Computed values

Task: estimate the r²SCAN on HSE06 geometries result for the Va_{O}-C_{O} complex in cubic In2O3 (charge +1, spin 1/2, about C1 symmetry, nucleus: C with 4 In at 2.11 to 2.45 Å, part of the defect and with the most spin) (remark: this charge is never the stable one; in a test radical the isotropic part was over 25% off the all-electron value).
Answer: isotropic ¹³C hyperfine coupling a 139 MHz and axial ¹³C hyperfine coupling b (A∥ = a + 2b) 61.0 MHz

Task: estimate the ωB97M-V//ωB97X-D3(BJ) result for WF3Cl3⁺ → WF3Cl2⁺ + Cl (gas phase) (remark: not checked against measurements).
Answer: dissociation energy at 0 K 0.58 eV